DFT results

Formula; Symmetry; System; Method; Result
triclinic ordered Cu2SiTe1.5Se1.5; P1, #1; -; HSE06; "density 5.467 g/cm³; mean distance to the nearest neighbour 2.388 Å; lattice constant a 6.943 Å; lattice constant b 7.028 Å; lattice constant c 7.015 Å; mean distance from Se to its 4 nearest neighbours 2.416 Å"
tetragonal RhNb2(101); I4/mcm, #140; 4.0 Å thin film; vdW-DF-C09; work function 3.93 eV